DFT-PBEsol run on MgZn4O5 (space group I-4), (100) surface, 14.4 Å film finished: mean distance to the nearest neighbour = 1.938 Å, distance between the film's outermost nuclei = 13.53 Å, shortest distance between two atoms = 1.874 Å
PET-OMat-S (machine-learned potential) run on AuAlS3 (space group Cc) finished: energy of formation = -0.4 eV/atom
WC run on hexagonal Na3Sb (space group P63/mmc), (10-10) surface, 13.9 Å film finished: work function = 3.2 eV
DFT-PBEsol run on TiNbO4 (100) surface (space group Cmmm), 13.2 Å thick finished: surface energy = 0.7 J/m2
MACE-MPA-0 (machine-learned potential) run on Ga3NPAs (space group Cm) finished: energy of formation = -0.3 eV/atom
revTPSS run on TiGe2O6 (001) surface (space group C2), 5.9 Å thick finished: ionization energy = 7.9 eV
PET-OMat-S (machine-learned potential) run on NaLiSi4N6 (space group Cm) finished: transverse speed of sound in a polycrystal = 6.276 km/s, elastic Debye temperature = 946.4 K
DFT-PBE run on MgAl2 (space group I4/mmm), neutral aluminum-site vacancy, 27-atom host supercell finished: density of states within about 0.4 eV of the Fermi level = 0.433 states/eV per atom
HSE06@PBE run on AlP, two-dimensional crystal finished: calculated band gap = 3.2 eV
PBE+D3(BJ) run on Sn3S5Se (space group Cm), two-dimensional crystal, 2-layer-thick film (remark: doubtful) finished: electron affinity = 5.1 eV
PBE+D3(BJ) run on Ag4Al3GaO4Se4 (space group R3m) finished: density = 5.951 g/cm³, mean distance to the nearest neighbour = 2.325 Å, lattice constant a = 5.958 Å, lattice constant c = 26.20 Å, mean distance from Al to its 3 nearest neighbours = 1.829 Å, mean distance from Ga to its 3 nearest neighbours = 1.942 Å
DFT-PBEsol run on CaCdZn2O4 (space group Amm2) finished: hole mass (harmonic mean over directions) = 0.587 m_e, shear modulus (Hill average) = 18.07 GPa, Young's modulus (Hill average) = 51.23 GPa, highest zone-centre vibration of the computed cell = 564.5 cm⁻¹, energy of mixing from CdZnO2 and CaZnO2 in the Cmmm structure = -2.140 meV/atom, Poisson's ratio (Hill average) = 0.418